First-principles data

DFT (r2SCAN) gives TlCuTe (P4/nmm) an E_f of -0.17 eV atom⁻¹.
r2SCAN+U predicts that Ra2MnCl6 (Fm-3m) has an E_f of -2.43 eV atom⁻¹.
DFT (r2SCAN) gives Ni₂Mn₃O₈ (C2/m) an E_f of -1.77 eV atom⁻¹.
r2SCAN+rVV10 predicts that PtCOI2 (P-1) has an E_f of -0.40 eV atom⁻¹.
DFT (r2SCAN) gives Sc₃PtN (P4/mmm) an E_f of -1.34 eV atom⁻¹.
DFT (r2SCAN) gives LiTlPdF6 (P312) an E_f of -2.06 eV atom⁻¹.
DFT (r2SCAN) gives Cs₃BaI₅ (R3̄c) an E_f of -1.82 eV atom⁻¹.
r2SCAN+rVV10 gives K5As2O4(N3)3 (P1) an E_f of -0.77 eV atom⁻¹.
DFT (r2SCAN) predicts that MoReOs (Amm2) has an E_f of 0.08 eV atom⁻¹.
DFT (r2SCAN) gives MnFeSiN₃ (P2₁) an E_f of -0.71 eV atom⁻¹.
DFT (r2SCAN) gives FeSi (I4̄m2) an E_f of 0.20 eV atom⁻¹. In the lab, FeSi (P213) shows a formation enthalpy of -76.9 kJ/mol (298 K).
r2SCAN+rVV10 gives Sr₂CuO₄ (I4/mmm) an E_f of -2.09 eV atom⁻¹.
hybrid DFT (HSE06) gives ZnBe₄O₅ (Pna2₁) an E_f of -2.56 eV atom⁻¹.
DFT (r2SCAN) gives LiGd₂MgAl₂ (C2/m) an E_f of -0.29 eV atom⁻¹.
r2SCAN+rVV10 gives Ba₄Mo₉S₂₂ (Cm) an E_f of -1.23 eV atom⁻¹.
DFT (r2SCAN) gives V₇O₃ (C2/m) an E_f of -1.29 eV atom⁻¹.
r2SCAN+rVV10 predicts that TaI₃Br₂ (P1̄) has an E_f of -0.73 eV atom⁻¹.
r2SCAN+rVV10 predicts that BaPtS3 (P63/mmc) has an E_f of -1.19 eV atom⁻¹.
r2SCAN+U+rVV10 predicts that cubic CsMnF₃ has an E_f of -3.05 eV atom⁻¹.
r2SCAN+rVV10 predicts that HgHfSe2 (R-3m) has an E_f of -1.11 eV atom⁻¹.
r2SCAN+rVV10 predicts that Hg₂MnBr₆ (P3̄1m) has an E_f of -0.75 eV atom⁻¹.
r2SCANh predicts that LiMgP₇ (P2₁3) has an E_f of -0.33 eV atom⁻¹.
DFT (PBE) gives Rb2Mn3S4 (C222) an E_f of -0.93 eV atom⁻¹.
r2SCAN+rVV10 predicts that Y₂CuInSe₄ (Cmcm) has an E_f of -1.48 eV atom⁻¹.
r2SCAN+rVV10 gives Ni(OH)2 (P-3m1) an E_f of -1.13 eV atom⁻¹. Experiment gives Ni(OH)2 (P-3m1) a formation enthalpy of -129.1 kcal/mol, or -1.12 eV/atom (298 K, EMF and calorimetry).
rev-vdW-DF2 predicts that BaSbO2Cl (Cmcm) has an E_f of -2.27 eV atom⁻¹.
DFT (PBE) predicts that HfCuGa (P6̄m2) has an E_f of -0.39 eV atom⁻¹.
r2SCAN+U+rVV10 gives RbVMoF₆ (Pmmm) an E_f of -2.92 eV atom⁻¹.
DFT (r2SCAN) gives Cr₂RhIr (P6₃/mmc) an E_f of -0.10 eV atom⁻¹.
DFT (r2SCAN) gives Ca₂Ni₄Zn₁₃ (R3m) an E_f of -0.27 eV atom⁻¹.
DFT (r2SCAN) gives RbRuBrF₅ (P2₁/m) an E_f of -2.10 eV atom⁻¹.
r2SCAN+rVV10 gives Th₇Sb₄Te₈ (Pm) an E_f of -1.26 eV atom⁻¹.